First-principles data

formula	symmetry	theory	volume [Å³/atom]
LaCu3Si	Cmcm, #63	r²SCAN	17.2